YAl3N4 [Cm]
functional: r²SCAN
band center of the strongest IR absorption: 604 cm-1
intensity of the strongest IR band: 1839 km/mol
combined IR intensity of all vibrational modes: 9061 km/mol
frequency of the highest polar LO mode: 837 cm-1